Computed values

At the r²SCAN level, Ti3Ta5Ir8Cu3Si8 (Amm2) shows a calculated smallest direct band-gap energy E_g,dir of 0.80 eV. According to r²SCAN+rVV10, RhYTe (F4̄3m) has a net spin moment of 0.00 μ_B/atom. According to r²SCAN, a (001) slab of Mg₄Po₃Se (I4̄2m) has a surface energy γ of 0.46 J/m². According to r²SCAN+U, molybdic oxide (MoO₃) (P2/c) has a net spin moment of 0.00 μ_B/atom. At the r²SCAN level, a (2̄41) slab of TaAl₃O₇ (P1̄) shows a surface energy γ of 0.94 J/m². At the r²SCAN+U level, KLi8CuCo5Si5O20 (Cc) shows a heat of formation of -2.32 eV atom⁻¹. At the r²SCAN+rVV10, against HSE06's band edges level, a K-for-Ba substitution in Ba₄LiNa₃Te₄F₄ (P4̄2m) shows a dopant acceptor ionisation energy from the valence-band edge of 0.57 eV and an ionization energy of the deepest defect level, measured from the nearer band edge of 0.57 eV. At the HSE level, indium zinc sulfide (ZnIn₂S₄) (P4₁22) shows a calculated bandgap energy of 1.83 eV. In the lab, ZnIn2S4 (phase not stated) shows a band gap of 2.59 eV.